Simulation summary

| compound | case | method | remark | piezoelectric constant d33,f of a clamped film (along its normal) [pm/V] |
|---|---|---|---|---|
| polar o-ZrO₂ with 6.25% of the cations replaced by Sc and 1.56% of the O sites left vacant as compensation | biaxially strained (+3%) (001) film, one Zr₃₀Sc₂O₆₃ special quasi-random supercell, monodomain state, direction 1 the long axis and direction 3 the polar axis, with P measured from fluorite | PBEsol | not checked against measurements | -7.48 |
| wurtzite-structure GaN containing 16.7 at.% magnesium and 16.7 at.% titanium relative to total cations | film orientation (0001), -2% biaxial strain, single quasi-random Ga₃₂Mg₈Ti₈N₄₈ supercell, mono-domain | PBEsol | the same calculation in r2SCAN+rVV10 missed its lab check | 2.28 |